First-principles data

- CdAs2 (I4122, No. 98): revPBE calculated band-gap energy 0.40 eV [experiment: band gap = 1.0 eV (298 K)]
- Ti2ZrN3 (P-3m1, No. 164): DFT (PBE) DOS within ~0.2 eV of E_F 0.353 states/eV per atom